{"formula": "wurtzite AlN", "sg": "P63mc", "case": "C on N's site next to Y on Al's site, charge 0, spin 1/2, about C3v symmetry, nucleus: Y with 4 N at 2.16 to 2.98 Å and 1 C at 2.22 Å, part of the defect, 2.22 Å from the atom with the most spin", "xc": "HSE06", "Voronoi atomic spin population ρ [electrons]": 0.105, "atomic s spin population ρ_s (PAW sphere) [electrons]": 0.024, "p contribution to the site's PAW-sphere spin magnetisation [electrons]": 0.074, "d-projected spin magnetization within the atom's PAW sphere [electrons]": 0.113, "f-orbital spin population in the atom's PAW sphere [electrons]": 0.009}
{"formula": "zircon-type HfSiO4", "case": "Ti–Al defect pair (TiHf–AlSi), charge 0, spin 1/2, about Cs symmetry, nucleus: Si with 4 O at 1.63 Å, 3.19 Å from the atom with the most spin", "xc": "PBEsol on HSE06 geometries", "Voronoi atomic spin population ρ [electrons]": -0.002}
{"formula": "HfZrO4", "sg": "Pc", "case": "W on Hf's site next to a vacancy of O, polar orthorhombic phase, Hf and Zr in alternate (001) planes, charge -1, spin 1/2, on the O site with 1 Hf and 2 Zr at a mean 2.11 Å, about C1 symmetry, nucleus: Hf with 7 O at 2.04 to 2.25 Å, 3.43 Å from the atom with the most spin", "xc": "DD-PBE0 on HSE06 geometries", "remark": "this charge is never the stable one; the ground state is unsure", "Voronoi atomic spin population ρ [electrons]": 0.003}
{"formula": "monoclinic HfO2", "sg": "P2_1/c", "case": "Zr–La defect pair (ZrHf–LaHf), charge 0, spin 1/2, about C1 symmetry, nucleus: La with 7 O at 2.24 to 2.44 Å, part of the defect, 2.36 Å from the atom with the most spin", "xc": "HSE06", "Voronoi atomic spin population ρ [electrons]": 0.024, "atomic s spin population ρ_s (PAW sphere) [electrons]": 0.003, "p contribution to the site's PAW-sphere spin magnetisation [electrons]": 0.016, "d-projected spin magnetization within the atom's PAW sphere [electrons]": 0.003, "f-orbital spin population in the atom's PAW sphere [electrons]": 0.003}
{"formula": "Si", "case": "Co in an interstitial position (Co_i), charge 0, spin 1/2, about D3d symmetry, nucleus: Si with 4 Si at 2.35 to 2.36 Å, 7.05 Å from the atom with the most spin, mean of 12 alike", "xc": "r²SCAN on HSE06 geometries", "remark": "not HSE06's ground state", "Voronoi atomic spin population ρ [electrons]": 0.000}
{"formula": "rutile SnO2", "case": "Ta–Ga defect pair (TaSn–GaSn), charge +1, spin 1/2, about Cs symmetry, nucleus: Ta with 6 O at 1.90 to 2.06 Å, part of the defect, 4.83 Å from the atom with the most spin", "xc": "DD-PBE0 on HSE06 geometries", "Voronoi atomic spin population ρ [electrons]": 0.000}
{"formula": "4H-SiC", "case": "F–Cl defect pair (F_i–Cl_C), 4H polytype, charge +1, spin 1/2, on the hexagonal site of C, about C1 symmetry, nucleus: Si with 4 C at 1.88 to 1.90 Å and 1 Si at 2.63 Å, 2.63 Å from the atom with the most spin", "xc": "r²SCAN on HSE06 geometries", "Voronoi atomic spin population ρ [electrons]": 0.052}
{"formula": "hexagonal La2O3", "case": "vacancy–Sr defect pair (VO–SrLa), charge 0, spin 1/2, on the O site with 6 La at a mean 2.73 Å, about Cs symmetry, nucleus: La with 7 O at 2.35 to 2.73 Å, 3.82 Å from the atom with the most spin, mean of 2 alike", "xc": "DD-PBE0 on HSE06 geometries", "Voronoi atomic spin population ρ [electrons]": 0.001}